DFT results

Nb<sub>5</sub>Hf<sub>3</sub>C<sub>5</sub>N<sub>3</sub> (Amm2, orthorhombic) was studied in r2SCAN (remark: doubtful: the cell and its end members may not have kept one structure), where its formation energy referenced to the Amm2 phases of Hf<sub>3</sub>Nb<sub>5</sub>N<sub>8</sub> and Hf<sub>3</sub>Nb<sub>5</sub>C<sub>8</sub> equals -35.94 meV atom⁻¹.